- Ru interstitial in a-Hf2Si2O5N2, charge +3, Fermi level at mid-gap, mean over cells' lowest sites: r2SCAN (remark: not checked against measurements; a learned potential made the glass) solution energy with bulk ruthenium as the reference state 4.16 eV, solution energy relative to a free Ru atom -2.11 eV
- β-Ga2O3 (space group C2/m), Al on Ga's site next to a vacancy of Ga, in the lowest form on its migration path: HSE06 (remark: depends on the cell's size; a rival form or path lies close; not checked against measurements) lowest principal value of the force dipole tensor at defect charge q = -3, Fermi level at the top of the valence band (positive when it dilates the crystal) -10.5 eV, intermediate principal value of the elastic dipole tensor (positive = expansive) for charge state -3, Fermi level at the VBM 6.3 eV, largest elastic dipole eigenvalue at charge -3, Fermi energy at the valence-band maximum (positive if the lattice expands) 6.6 eV
- MeOH adsorbed on bare amorphous InGaZnO4, coverage 0.86 per nm², intact: r2SCAN+rVV10 (remark: one small patch, and a learned potential made the glass) shortest O(adsorbate)-Zn(surface) bond length 2.02 angstrom, shortest H···O hydrogen-bond distance in O-H···O, adsorbate as donor 1.62 angstrom, largest change in d(O–H) from the free to the adsorbed molecule 0.056 angstrom, largest change in d(C–O) from the free to the adsorbed molecule 0.022 angstrom, largest change in d(C–H) from the free to the adsorbed molecule -0.007 angstrom
- I41/amd TiO2 (anatase) as a freestanding (112) slab 6 cation layers thick, with 2 H2O taken up on each face per 29 Å² cell: HSE06 on r2SCAN+rVV10 geometries (remark: this method missed its lab check; sensitive to the arrangement of H; the k-mesh can miss a band edge) ionisation energy from the bulk band edge (mean of both faces) 7.31 eV
- gas-phase dissociative ionization e⁻ + RhCp(SMe2) → RhCp + Me2S⁺ + 2 e⁻: PBE0-D3(BJ)//ωB97X-D3(BJ) (remark: not checked against measurements; a ground state's spin is unsure) thermochemical reaction threshold ΔE(0 K) 9.81 eV
- reaction AlH(acac)* → Al(acac)* + H* on Al/Co-terminated CoAl(110), acac: acetylacetonate: harmonic transition-state theory on rev-vdW-DF2 (remark: this method missed its lab check on barriers) log10 of the site-normalized backward rate constant in s⁻¹ at unit coverages, 300 °C 12.1
- antipolar orthorhombic Pbca Hf0.5Zr0.5O2 with a silicon cation fraction of 6.25%, clamped to the polar phase's (001) plane at -1% biaxial strain, in its own lowest orientation, one quasi-random Hf15Zr15Si2O64 cell: r2SCAN+rVV10 effective coordination of O atoms 3.2, mean bond distance of O to its bonded neighbours 2.094 angstrom
- hydroxylated monoclinic HfO2(-111) surface (2.3 terminal OH/nm², 2.3 bridging OH/nm²), surface O atom (bonded to Hf, and to Zr of the adsorbate; accepting an H bond from N, accepting an H bond from O; level with the adsorbate-free surface's top heavy atom) beside reacted Zr(NMe2)4 (split into C6H18N3Zr (on Hf and O) and C2H7N (with H from the slab, with no bond to the surface)), coverage 0.76 per nm²: r2SCAN+rVV10 (remark: other products may be lower) length of the O–Hf bond 2.07 angstrom, O–Zr bond length to the adsorbate 1.94 angstrom, H-to-acceptor distance in the hydrogen bond received from oxygen 1.86 angstrom, H-to-acceptor distance in the hydrogen bond received from nitrogen 2.02 angstrom
- amorphous mixed oxide of indium, gallium and zinc in the atomic proportions 2:1:2, Zn atom (bonded to 4 O; 3.21 Å from the defect) at interstitial H (charge -1; as H on metal; nearest metals In at 1.8 Å, In at 2.0 Å, In at 3.0 Å, Ga at 3.0 Å and Zn at 3.2 Å): HSE06 on r2SCAN geometries (remark: such values missed their lab check; a learned potential made the glass; usually not the lowest form at this charge) electric quadrupole interaction constant C_Q(⁶⁷Zn) -18.3 MHz
- beta-Si3N4 (space group No. 176), Sb replacing Si, charge +1, no free-carrier scattering, 1e20 defects/cm³: r2SCAN + T-matrix and Boltzmann transport (remark: this method missed its lab check on dopants that give free carriers; the defect's scattering is probably a little low; this method makes the pure crystal's conductivity far too high) mean phonon-defect scattering rate τ⁻¹ at a frequency of 2 THz 3.1 ns⁻¹, mean phonon-defect scattering rate τ⁻¹ at a frequency of 3 THz 54 ns⁻¹, mean phonon-defect scattering rate τ⁻¹ at a frequency of 4 THz 300 ns⁻¹, mean phonon-defect scattering rate τ⁻¹ at a frequency of 6 THz 140 ns⁻¹, mean phonon-defect scattering rate τ⁻¹ at a frequency of 8 THz 130 ns⁻¹, mean phonon-defect scattering rate τ⁻¹ at a frequency of 12 THz 120 ns⁻¹
- theta-Al2O3, H interstitial defect, charge 0, spin 1/2, about Cs symmetry, nucleus: O with 4 Al at 1.82 to 2.00 Å, 2.25 Å from the atom with the most spin, mean of 2 alike: r2SCAN on HSE06 geometries (remark: this charge is never the stable one; in a test radical the isotropic part was over 25% off the all-electron value) ¹⁷O A_iso -24.1 MHz, ¹⁷O anisotropic HFCC A_aniso (A∥ = A_iso + 2A_aniso) -5.15 MHz
- elementary step SiHN(C(CH3)(NCH3))(CH3)* → SiH* + Me-amd* on the (10-15) surface of ruthenium, Me-amd: N,N'-dimethylacetamidinate: optB88-vdW//rev-vdW-DF2 (remark: not checked against measurements) reaction energy relative to isolated adsorbed species, without coadsorbate interactions -0.65 eV
- reaction C2H4* → 2 CH2* on Mo/N-terminated β-Mo2N(001): harmonic transition-state theory on r2SCAN+rVV10//rev-vdW-DF2 (remark: the same calculation in rev-vdW-DF2 missed its lab check on barriers) log10(k_1/s⁻¹), forward step, T = 200 °C -3.7, log10(k_1/s⁻¹), forward step, T = 300 °C -0.6, log10(k_1/s⁻¹), forward step, T = 400 °C 1.5, log10 of the site-normalized backward rate constant in s⁻¹ at unit coverages, 300 °C -1.7, log10 of the reaction probability per gas-surface collision at 300 °C -2.2
- the aqueous cleavage of the Si-Br bond of Si(SiH3)3-Br (a cluster model of silicon after a halogen's etch) by HF, no further explicit waters, etchant at 1 mol/L, direct path with no adduct: r2SCAN-D4/SMD//B3LYP-D4 (remark: this method missed its lab check) overall free-energy barrier ΔG‡ (25 °C, largest climb from the reactants or any earlier minimum) 144.2 kJ/mol, log10 of the Eyring rate constant per bond (s⁻¹) at 25 °C and 1 M etchant -12.5
- gaseous MoClBr3⁻, quartet, anion of: tribromochloromolybdenum: PBE0-D3(BJ)//ωB97X-D3(BJ) (remark: the doublet is spin-contaminated, so the true gap may differ much) change in electronic energy from quartet to doublet 0.48 eV
- free pair of neutral lithium and calcium atoms, lowest electronic state found, head-on collision, by centre-of-mass energy: scalar-relativistic r2SCAN (remark: not checked against measurements) minimum internuclear distance at a collision energy of 1 eV 2.140 angstrom, minimum internuclear distance at a collision energy of 3 eV 1.694 angstrom, minimum internuclear distance at a collision energy of 10 eV 1.251 angstrom, minimum internuclear distance at a collision energy of 30 eV 0.957 angstrom, minimum internuclear distance at a collision energy of 100 eV 0.641 angstrom, minimum internuclear distance at a collision energy of 300 eV 0.4191 angstrom